DFT results

Crystal	Space group	Theory	Excess enthalpy over a mechanical mixture of P3m1 SnSi<sub>3</sub> and P3m1 SnPb<sub>3</sub> [meV atom⁻¹]
PbSi<sub>2</sub>Sn	P3m1, #156	WC	131.3